Calculated properties

Crystal	Case	Theory	Remark	Result
gas-phase reaction AlH2Et → AlH + C2H6	-	CCSD(T)//PBE0-D3(BJ)	not checked against measurements	reaction enthalpy at 298 K 97.1 kJ mol⁻¹
a free-standing (111) film of 5 cation layers cut from polar orthorhombic (Pca21) Hf0.5Zr0.5O2	polar axis c, Hf and Zr in alternate planes, with 2 × (F⁻ added on the positive face and O replaced by F on the negative face) per 45 Å² cell	r²SCAN+rVV10	not checked against measurements; it may have no barrier to the lower form; only metastable; the k-mesh can miss a band edge	electron affinity E<sub>vac</sub> − E<sub>C</sub> (bulk E<sub>C</sub>, surface with positive bound polarization charge) 2.17 eV; E<sub>ea</sub> relative to the bulk conduction-band edge (negatively polarised face) 2.04 eV
Pb-doped monoclinic Hf<sub>0.5</sub>Zr<sub>0.5</sub>O<sub>2</sub> (P21/c) with Pb on 6.25% of cation sites and charge-compensating vacancies on 3.12% of O sites	stress-free, Hf<sub>15</sub>Zr<sub>15</sub>Pb<sub>2</sub>O<sub>62</sub> SQS supercell, one configuration	PBEsol	not checked against measurements	tr(ε<sub>∞</sub>)/3 5.31
the gas-phase dissociation LaCl3(NH3)⁺ → LaCl2(NH3)⁺ + Cl	-	ωB97M-V//ωB97X-D3(BJ)	not checked against measurements	dissociation energy (T = 0 K) 0.99 eV
RuCp2 adsorbed on AlN(0001), with NH2 on three in four of the top Al atoms and NH3 on the rest	not dissociated, surface concentration 1.00E14 cm-2	r²SCAN+rVV10	the slab has an unscreened polarization field	closest nonbonded H···H contact between adsorbate and surface 2.22 angstrom
single Cl dopant replacing a host atom 2.3 Å under the Pt(111) surface	-	RPBE on rescaled rev-vdW-DF2 geometries	the same calculation in rev-vdW-DF2 missed its lab check on pure metals	substitution energy of Cl for Pt (Cl referenced to gas-phase HCl minus ½ H<sub>2</sub>, Pt to solid Pt) 3.60 eV; segregation energy relative to the equivalent site 4.6 Å below the surface (negative if this site is favored) -0.22 eV
reaction CH* → C* + H* on Si-terminated C54-TiSi2(111)	-	harmonic transition-state theory on r²SCAN+rVV10//rev-vdW-DF2	the same calculation in rev-vdW-DF2 missed its lab check on barriers; the surface itself rearranges	common logarithm of the rate constant of the back reaction in s⁻¹ per site, at 300 °C and unit coverages 4.3
one Ag atom on free-standing pristine hexagonal bilayer SiO2	-	RPBE on r²SCAN+rVV10 geometries	not checked against measurements	penetration barrier through the sheet from the landing site 1.16 eV; cross-layer diffusion barrier from the global-minimum site 0.52 eV
one Rh atom on a freestanding ML h-BN membrane with a double-vacancy (DV) defect	adsorption configuration, supercell of 70 atoms excluding the adatom	HSE06+rVV10 on r²SCAN+rVV10 geometries	-	energy of the highest occupied state referenced to the atom-side vacuum level -5.51 eV; LUMO energy referenced to vacuum at the atom-bearing face -3.66 eV
adsorbate-free Mo(110)	Ta atom (bonded to 5 N, and to 4 Mo of the surface) of intact adsorbed Ta(NMe2)5, coverage 0.89 × 10¹⁴ cm⁻²	r²SCAN on r²SCAN+rVV10 geometries	partly dissociated, with a bond stretched by over 18%; at best metastable, as a reacted form is lower	Bader atomic charge q(Ta) in the electronic ground state 2.08 e; QTAIM charge of Ta in the presence of the core hole, including the hole's charge 1.54 e; increase in the adsorbate's Bader electron population with the core hole (an overestimate of the charge transfer) 1.22
baddeleyite (zirconium dioxide)	hydrogen interstitial defect adjacent to a substitutional lanthanum impurity at the zirconium site, charge -2, C1 symmetry, local vibrational mode: the 2nd highest of 3	r2SCAN	-	harmonic frequency shift on replacing the defect's hydrogen with deuterium -334.0 cm-1; harmonic frequency ratio r = ω(H)/ω(D) for deuterium substitution of the defect's hydrogen 1.381
hydrogen-passivated (2×1) reconstruction of the germanium (001) surface, outside the reaction site	reaction SiH2* → Si* + H2(g) (elimination from an adsorbed fragment; the group's H leaves with one of its own H atoms) bridging the two atoms of one dimer (Ge and Ge), 2.56 nm² supercell	rev-vdW-DF2//r²SCAN+rVV10	not checked against measurements	reaction energy including product desorption 1.14 eV; ΔE(ads. products), pre-desorption reaction energy 1.11 eV; desorption energy of the gaseous product 0.03 eV
Hf<sub>0.5</sub>Zr<sub>0.5</sub>O<sub>2</sub> in the tetragonal P42/nmc phase	lattice-matched to the polar phase's (111) plane under -1% biaxial strain, own minimum-energy orientation, cation disorder from a single Hf<sub>16</sub>Zr<sub>16</sub>O<sub>64</sub> SQS	r²SCAN+rVV10	this method missed its lab check	ΔE vs. polar Pca21 film 49.9 meV per formula unit
Ga dangling bond back-bonded to three N atoms near the interface of SiO<sub>2</sub> on the polar faces of Al<sub>0.25</sub>Ga<sub>0.75</sub>N	0.6 Å into the Al0.25Ga0.75N from interface 1, the metal face, (0001), of Al0.25Ga0.75N against SiO2, total charge 0, reaction: among the atoms of Ga• + HF, a step that breaks O-H and forms O-H	r²SCAN + transition-state theory with a kT/h prefactor	one path at one site in one model; a more direct path may be much lower; more than one step, with one saddle converged; the reactants have a lower arrangement; not checked against measurements	log10(k<sub>f</sub>/s⁻¹) with zero-point energy correction at 125 °C 2.6; log10(k<sub>f</sub>/s⁻¹) with zero-point energy correction at 400 °C 7.0
dissociative attachment of a free electron to TeCl(NH<sub>2</sub>) (gas phase, products Te(NH<sub>2</sub>)⁻ and Cl)	-	CCSD(T)//ωB97X-D3(BJ)	not checked against measurements	thermochemical threshold at 0 K 1.14 eV
chlorinated (-111)-oriented slab of monoclinic HfO<sub>2</sub> with 9.2 × 10¹⁴ chlorine atoms per cm²	reaction Hf(NH3)* + NH3(g) → Hf(NH3)2* at a top Hf atom (originally bonded to 4 O and 3 Cl), 1.31 nm² supercell	RPBE//r²SCAN+rVV10	not checked against measurements; includes the strain of a crowded layer; may include a rearrangement of the surface	reaction energy for uptake of the ligand -0.33 eV
In<sub>0.5</sub>Ga<sub>0.5</sub>As (110) surface, no adsorbates	etch step *AsH2 + *AsH → *As + AsH3(g) (AsH3 forming from AsH2 and a neighbouring AsH; once the site has reacted with 3 HF), 1.46 nm² supercell	r²SCAN+rVV10	the alloy is an ordered stand-in; the initial surface may have a lower form; the saddle covers only a later part of the step	ΔZPE‡ -0.09 eV
loss of H⁻ from gaseous GeH(NH<sub>2</sub>)⁻ to give Ge(NH<sub>2</sub>)	-	ωB97M-V//ωB97X-D3(BJ)	not checked against measurements	dissociation energy (T = 0 K) 2.26 eV
reaction Co(tmeda)Cl2* + H* → Co(tmeda)Cl* + HCl* on Co/Si-terminated CoSi(100)	tmeda: tetramethylethylenediamine	harmonic transition-state theory on optB88-vdW//rev-vdW-DF2	the same calculation in rev-vdW-DF2 missed its lab check on barriers; the barrier may be far too high, as the path may not begin at the reactant's lowest pose; probably too high; only an estimate, as no saddle converged	log10 of the forward rate constant in s⁻¹ at 200 °C, per site at unit coverages -1.1; log10 of the forward rate constant in s⁻¹ at 300 °C, per site at unit coverages 1.9; log10 of the forward rate constant in s⁻¹ at 400 °C, per site at unit coverages 3.9; common logarithm of the rate constant of the back reaction in s⁻¹ per site, at 300 °C and unit coverages 11.2
single molybdenum adatom on Ru(0001) whose surface layer is a quarter Bi	-	RPBE	the same calculation in r2SCAN+rVV10 missed its lab check on metal adatoms; the adatom is metastable, as it's lower once it enters or rearranges the surface; the clean slab's structure differs between functionals; the added element's arrangement is assumed	adsorption energy relative to the free atom (negative = bound) -4.284 eV
a-InGaZnO (In:Ga:Zn = 1:3:2)	O atom (neighbours Ga at 1.86 Å (which has 4 O), In at 2.13 Å (4 O), In at 2.24 Å (6 O); 2.14 Å from the defect) at an O vacancy holding one H (charge 0; as H on metal; the missing O was bonded to 1 In, 1 Ga and 2 Zn; nearest metals Ga at 1.6 Å, Zn at 1.9 Å, In at 2.6 Å, Zn at 2.6 Å and Zn at 3.6 Å)	HSE06 on r²SCAN geometries	a learned potential made the glass; it may ionize in a larger cell; this form is never the stable one in HSE06	integrated s spin density within the atom's PAW sphere 0.008 electrons; p-orbital spin population in the atom's PAW sphere 0.091 electrons
4H-silicon carbide	nickel interstitial defect, 4H polytype, charge +2, spin 1, about C3v symmetry, nucleus: Si with 4 C at 1.79 to 1.98 Å and 1 Ni at 2.15 Å, 2.15 Å from the atom with the most spin, mean of 3 alike	HSE06	the isotropic part lacks core polarization	²⁹Si a<sub>iso</sub> 1.69 MHz; anisotropic ²⁹Si hyperfine constant b (A∥ = a + 2b) 0.78 MHz
aqueous cleavage of the Si-F bond of Si(SiH3)3-F (a cluster model of silicon after a halogen's etch) by HO2⁻ (keeping its O-O bond)	associative pathway, 3 additional explicit waters, etchant concentration 1 mol/L	ωB97M-V/SMD//B3LYP-D4	this method missed its lab check	Gibbs free energy of association of the separated reactants into the reactant complex at 25 °C 14.7 kJ mol⁻¹; ΔG‡(TS1) vs. separated reactants (Si–O formation, 25 °C) 32.1 kJ mol⁻¹; ΔG(INT) vs. separated reactants (adduct, 25 °C) -32.4 kJ mol⁻¹; free energy of the second transition state (Si–F bond breaking) relative to the isolated reactants at 25 °C 3.2 kJ mol⁻¹; free energy of the product complex with respect to the isolated reactants at 25 °C -17.0 kJ mol⁻¹
trisilylamine adsorbed on bare cubic TaN(100), distorted	coverage 0.65 per nm², intact	rev-vdW-DF2	the thin slab distorts; the surface is metastable, as it has a lower form; at best metastable, as a reacted form is lower in r2SCAN+rVV10; a bond of the surface opens	closest bonding distance of adsorbate N to surface Ta 2.31 angstrom